According to hybrid DFT (HSE06), ordered BaGa<sub>1.5</sub>Al<sub>0.5</sub> in Fmmm has a density of states within about 0.4 eV of the Fermi level of 0.471 states/eV per atom.
At the hybrid DFT (HSE06) level, Pd<sub>8</sub>GaGe<sub>2</sub> in Immm shows a density of states within about 0.4 eV of the Fermi level of 0.252 states/eV per atom.
At the hybrid DFT (HSE06) level, a Zn<sub>Cu</sub> center in rhombohedral perovskite LaCuO<sub>3</sub> (1/8 substitution) shows a density of states within about 0.4 eV of the Fermi level of 0.167 states/eV per atom.
According to TM, an In<sub>Au</sub> center (site 2 of 3) in BaAu<sub>12</sub> in C2/m (1/24 substitution) has a density of states within about 0.4 eV of the Fermi level of 0.278 states/eV per atom.
According to hybrid DFT (HSE06), a Fe<sub>Pt</sub> center (5-fold site) in Sr<sub>3</sub>Pt<sub>4</sub>Ga<sub>7</sub> in P-1 (1/8 substitution) has a density of states within about 0.4 eV of the Fermi level of 0.352 states/eV per atom, a spin polarisation near the Fermi level of -0.43 %, a net spin moment of the cell of 2.99 μB and a largest spin moment on one atom of 3.077 μB.
At the HLE17 level, a C<sub>i</sub><sup>×</sup> center in CaCo<sub>3</sub>B<sub>2</sub> in P6/mmm (supercell size: 36 atoms) shows a density of states within about 0.4 eV of the Fermi level of 0.434 states/eV per atom.
At the DFT (r2SCAN) level, BaCa<sub>2</sub>Mg<sub>2</sub>In<sub>2</sub> in R-3m shows a density of states within about 0.4 eV of the Fermi level of 0.506 states/eV per atom.
According to DFT-PBEsol, Ta<sub>2</sub>NbSi<sub>2</sub> in P4/mbm has a density of states within about 0.4 eV of the Fermi level of 0.556 states/eV per atom, a shear modulus (Hill average) of 120.7 GPa, a Young's modulus (Hill average) of 305.6 GPa, an elastic constant C11 of 371.0 GPa, an elastic constant C12 of 143.6 GPa and an elastic constant C13 of 155.3 GPa.
At the rVV10 level, a Mo<sub>Se</sub><sup>×</sup> center (site 7 of 8) in ordered TaW<sub>0.5</sub>Mo<sub>0.5</sub>Se<sub>4</sub> in P1 (supercell size: 24 atoms) shows a density of states within about 0.4 eV of the Fermi level of 0.393 states/eV per atom.
At the optPBE-vdW level, a P<sub>Sb</sub> center in Ni<sub>9</sub>Zn<sub>2</sub>Sb in P4/mmm (1/4 substitution) shows a density of states within about 0.4 eV of the Fermi level of 1.047 states/eV per atom, a spin polarisation near the Fermi level of -26.09 %, a net spin moment of the cell of 9.089 μB and a largest spin moment on one atom of 0.403 μB.
At the DFT (r2SCAN) level, Co<sub>7</sub>Al in Fm-3m shows a density of states within about 0.4 eV of the Fermi level of 0.721 states/eV per atom, a spin polarisation near the Fermi level of -59.21 % and a largest spin moment on one atom of 1.911 μB.
According to r²SCAN+SOC, S substituting for P in Sr4PSe2 in Cmcm (1 in 6) has a density of states within about 0.4 eV of the Fermi level of 0.420 states/eV per atom.
At the DFT (LDA) level, YGa6Al in P4/mmm shows a density of states within about 0.4 eV of the Fermi level of 0.391 states/eV per atom.
At the hybrid DFT (HSE06) level, Cd2Cu3Ga in P63/mmc (remark: doubtful) shows a density of states within about 0.4 eV of the Fermi level of 0.153 states/eV per atom.
At the DFT (r2SCAN) level, BaNb<sub>7</sub>O<sub>9</sub> in P4/mmm shows a density of states within about 0.4 eV of the Fermi level of 0.234 states/eV per atom.
According to DFT-PBEsol, an Ag<sub>Zr</sub><sup>×</sup> center in ZrPd<sub>5</sub>Ag<sub>2</sub> in I4/mmm (supercell size: 32 atoms) has a density of states within about 0.4 eV of the Fermi level of 0.534 states/eV per atom.
At the r²SCAN+SOC level, Re substituting for V in VCo3 in Pm-3m (1 in 8) shows a density of states within about 0.4 eV of the Fermi level of 0.806 states/eV per atom.
At the DFT (r2SCAN) level, Fe substituting for Co in CrMn2Co in Fm-3m (1 in 8) (remark: doubtful) shows a density of states within about 0.4 eV of the Fermi level of 0.324 states/eV per atom, a spin polarisation near the Fermi level of 81.02 %, a net spin moment of the cell of 39 μB and a largest spin moment on one atom of 3.377 μB.
According to DFT-PBEsol, a Pb<sub>Bi</sub> center in Sr<sub>4</sub>GaBi in C2/c (1/4 substitution) has a density of states within about 0.4 eV of the Fermi level of 0.774 states/eV per atom.
According to DFT-PBEsol, an In<sub>Al</sub> center in V<sub>2</sub>Rh<sub>9</sub>Al in P4/mmm (1/4 substitution) has a density of states within about 0.4 eV of the Fermi level of 0.819 states/eV per atom.
At the DFT (r2SCAN) level, a V<sub>Si</sub><sup>×</sup> center in Co<sub>3</sub>Al<sub>3</sub>Si in R-3m (supercell size: 28 atoms) shows a density of states within about 0.4 eV of the Fermi level of 0.413 states/eV per atom, a spin polarisation near the Fermi level of 24.54 %, a net spin moment of the cell of 4.032 μB and a largest spin moment on one atom of 0.429 μB.
According to BEEF-vdW, a V<sub>La</sub><sup>×</sup> center in MgLa<sub>2</sub>Pt<sub>3</sub>Sn<sub>4</sub> in P-4m2 (supercell size: 30 atoms) has a density of states within about 0.4 eV of the Fermi level of 0.503 states/eV per atom.
According to DFT (LDA), YSc<sub>4</sub> in C2/m has a density of states within about 0.4 eV of the Fermi level of 1.856 states/eV per atom.
According to DFT-PBEsol, La<sub>3</sub>Pd<sub>2</sub>Si<sub>2</sub>N<sub>3</sub> in I4/mmm has a density of states within about 0.4 eV of the Fermi level of 0.338 states/eV per atom.
At the hybrid DFT (HSE06) level, a neutral Zr vacancy (site 1 of 3) in Zr3Nb4N7 in Cm (42-atom cell) shows a density of states within about 0.4 eV of the Fermi level of 0.149 states/eV per atom.
According to DFT-PBEsol, AgCu9 in Cmmm has a density of states within about 0.4 eV of the Fermi level of 0.284 states/eV per atom.
At the DFT-PBEsol level, a Si<sub>Ir</sub> center in tetragonal VIr (1/16 substitution) shows a density of states within about 0.4 eV of the Fermi level of 0.977 states/eV per atom.
According to WC, ordered LuPt<sub>5</sub>As<sub>0.5</sub>P<sub>0.5</sub> in I4/mmm has a density of states within about 0.4 eV of the Fermi level of 0.255 states/eV per atom.
At the N12 level, a Zn<sub>Fe</sub> center in Hf<sub>5</sub>FeSb<sub>2</sub> in C2/c (1/4 substitution) shows a density of states within about 0.4 eV of the Fermi level of 0.884 states/eV per atom.
At the DFT (LDA) level, ordered In<sub>3</sub>Te<sub>1.5</sub>Se<sub>0.5</sub>S<sub>2</sub> in P1 shows a density of states within about 0.4 eV of the Fermi level of 0.245 states/eV per atom.
At the DFT (r2SCAN) level, Sc<sub>10</sub>BC in C2/m shows a density of states within about 0.4 eV of the Fermi level of 1.281 states/eV per atom.
At the r²SCAN-L level, a Hg<sub>Zn</sub> center in MgAgZn<sub>2</sub>Se<sub>4</sub> in I-42m (1/8 substitution) shows a density of states within about 0.4 eV of the Fermi level of 0.545 states/eV per atom.